Computed values

Q: What does r2SCAN+D3(BJ) give for chlorine on the sulfur site (Cl_{S}) (site 3 of 5) in hafnium niobium sulfide (Hf4NbS10) in #12 (sublattice concentration 1/30)?
A: The unit-cell edge length a is 13.34 angstrom, the unit cell dimension b is 3.590 angstrom, the unit-cell edge length c is 13.76 angstrom, the average distance from the impurity site to the 3 nearest atoms is 2.690 angstrom and the lattice volume change on a per-atom basis is 1.180 %.

Task: estimate the r2SCAN result for GaHf3MnSb2Zr2 in #38.
Answer: cell volume per atom 21.4 Å³ per atom

Q: What does r2SCAN give for As2O6Pd (11-20) in #162 (thickness t = 7.3 Å)?
A: The ionization potential is 6.79 eV.

Q: What does r2SCAN give for O substituting for F (4-fold site) in CsPb2F5 in I4/mmm (1 in 20)?
A: The unit-cell edge length a is 4.697 angstrom, the unit-cell edge length c is 14.00 angstrom, the average distance from the impurity site to the 2 nearest atoms is 2.212 angstrom and the lattice volume change on a per-atom basis is -0.286 %.

Q: What does PBEsol+U+SOC give for rock-salt NTi?
A: The density of electronic states g(E) within roughly 0.4 eV on either side of the Fermi level is 0.396 states/eV per atom.

Task: estimate the PBEsol result for Heusler AlMnRh2 (110) (thickness t = 6.3 Å).
Answer: vacuum work function 4.64 eV

Q: What does PBEsol give for a neutral fluorine-site vacancy (V_{F}) (6-fold site) in rubidium palladium fluoride (Rb2PdF5) in #123 (32-atom cell, chemical potentials of the pure elements)?
A: The formation enthalpy is 2.47 eV.

Q: What does r2SCAN give for Ge2InMg3Pd2Ru in #38?
A: The aggregate shear-wave velocity VS is 2.337 km s⁻¹ and the θD from the mean sound velocity is 304.6 K.